DFT results

AlGa2P4Sc (I212121, No. 24) by PBE (remark: doubtful: it includes the strain energy of another functional's geometry) -> energy of mixing ΔE_mix (reference states: GaAlP2 and GaScP2, both in space group P-4m2) 25.79 meV per atom
SnSi5C6 (P3m1), N substituting for C (site 3 of 6), 5.56% N by PBE -> cell length a 3.175 Å, c lattice constant 15.60 Å, mean distance between the dopant and its 4 nearest neighbours 1.945 Å, relative variation of the volume per atom -0.561 %